- YGaF₆ (R-3), (01-12) surface, against: GaAs: r²SCAN+rVV10 semilocal ionisation energy 9.59 eV, semilocal electron affinity 1.83 eV